formula  symmetry  case  method  result
Nb6Pt7  R-3m  -  optB88-vdW  density of states within about 0.4 eV of the Fermi energy 0.896 states/eV per atom
monoclinic ZrVTiTaS8  P2/m, monoclinic  -  rev-vdW-DF2  density of states within about 0.4 eV of the Fermi energy 0.400 states/eV per atom; spin polarization P close to the Fermi level 34.08 %; maximum atom-resolved spin moment 1.296 μB
HfWN2  P-6  -  r²SCAN  density of states within about 0.4 eV of the Fermi energy 0.155 states/eV per atom
monoclinic ordered Ta0.5Nb0.5N  Pm, monoclinic  Pm order with 42% unlike pairs  r²SCAN  density of states within about 0.4 eV of the Fermi energy 0.117 states/eV per atom; E_rel (reference: Pmm2 ordering, 25% unlike pairs) -0.326 meV atom⁻¹